DFT results

Compound, System, Method, Remark, Result
C–C bond scission (C2* → 2 C*) on the Ni–Si-terminated (111) surface of NiSi, -, r2SCAN+rVV10//rev-vdW-DF2, the same calculation in rev-vdW-DF2 missed its lab check, "forward barrier E_a,fwd, referenced to the adsorbed reactant 2.13 eV"
SiH3⁺ + Y(SiH3)2 + 2e⁻ fragmentation channel of gas-phase Y(SiH3)3 under electron impact, -, ωB97M-V//ωB97X-D3(BJ), not checked against measurements, "E_th (thermochemical, 0 K) 10.46 eV"
gas-phase ion-pair formation e⁻ + BMe3(PH3) → BMe2(PH3)⁺ + CH3⁻ + e⁻, -, ωB97M-V//ωB97X-D3(BJ), not checked against measurements, "E_th (thermochemical, 0 K) 9.01 eV"
amorphous InGaZnO4 quenched at 3 K/ps, "Zn atom (with a share of the trapped electrons; neighbours O at 1.96, 2.21 and 2.31 Å; nearest metal Zn at 2.53 Å; 1.57 Å from the defect) at an O vacancy holding one H (charge -1; as H on metal; the missing O was bonded to 2 Ga and 2 Zn; nearest metals Zn at 1.3 Å, Zn at 1.6 Å, Ga at 2.3 Å, In at 2.8 Å and Ga at 3.2 Å)", DFT (r2SCAN), "such values missed their lab check; a learned potential made the glass; it may ionize in a larger cell; metals trap two of the electrons, and in HSE06 such forms are almost never as stable as charge +1", QCC C_Q for Zn-67 -29.3 MHz; quadrupolar asymmetry parameter η_Q 0.21